We ran optB88-vdW//r2SCAN+rVV10 on the reaction NH2* + CF3COOH → O2CCF3* + NH3 on amorphous Si3N4 with 4.3 NH2 and 4.3 NH per nm² (1.16 nm² cell) (remark: r2SCAN+rVV10 missed its lab check on barriers; its edge-sharing tetrahedra may be unusually reactive; one patch of a glass that a learned potential made; the slab has a lower form) and found that its E<sub>a</sub> from the adsorbed state is 0.54 eV, its transition-state energy referenced to the reactants at infinite separation is -0.45 eV and its largest barrier from a minimum on the path itself is 0.81 eV.

When the reaction F* + BuSH → SBu* + HF (BuSH = butanethiol) on amorphous SiO2 with 4.1 F per nm² (1.45 nm² cell) is calculated with optB88-vdW//r2SCAN+rVV10 (remark: r2SCAN+rVV10 missed its lab check on barriers; one patch of a glass that a learned potential made; the slab has a lower form), the E<sub>a</sub> from the adsorbed state is 1.81 eV and the transition-state energy referenced to the reactants at infinite separation is 0.95 eV.

When the etch step (*Ge)2(*SiH)GeH + H2O(g) → (*Ge)2(*SiH)Ge(OH) + H2(g) (H2O replacing H) on Si<sub>0.5</sub>Ge<sub>0.5</sub>(100) (2×1) reconstruction with one H on each atom of the dimers (simulation cell with a 1.22 nm² cross-section parallel to the surface) is calculated with r2SCAN+rVV10 (remark: this method missed its lab check on barriers; one random arrangement of the alloy), the intrinsic activation energy (relative to the adsorbed reactant) is 1.67 eV, the energy of the TS referenced to the separated reactants is 1.41 eV, the reverse activation barrier relative to the adsorbed products is 1.48 eV and the overall barrier including desorption (largest rise from any state to a later one) is 1.67 eV.

We ran ωB97M-V//r2SCAN+rVV10 on the reaction GaCl3(g) + H* → GaCl2* + HCl(g) (exchange with a surface group; the two bonds swap partners) at a surface Si atom on hydrogen-terminated Si(110) surface (cell cross-section 1.25 nm² parallel to the surface) (remark: not checked against measurements; a higher saddle may lie on the way; other bonds change too) and found that its activation barrier from the adsorbed state is 1.77 eV, its apparent barrier referenced to separated reactants is 1.19 eV, its E<sub>a</sub>,rev (from adsorbed products) is 1.17 eV and its overall energy barrier including desorption (largest rise from any state to a later one) is 1.77 eV.

We ran rev-vdW-DF2//r2SCAN+rVV10 on the reaction O-H* + Ru(cymene)(chd) → O-Ru(chd)(cymene·H)* (Ru(cymene)(chd) = (1,3-cyclohexadiene)(p-cymene)ruthenium) on amorphous Al2O3 with 7.2 OH per nm² (1.11 nm² cell) (remark: r2SCAN+rVV10 missed its lab check on barriers; a lower path may exist; an approximate top, which may be no true saddle; crowded by its periodic images; includes a surface proton's move; one patch of a glass that a learned potential made; the slab has a lower form) and found that its E<sub>a</sub> from the adsorbed state is 2.00 eV.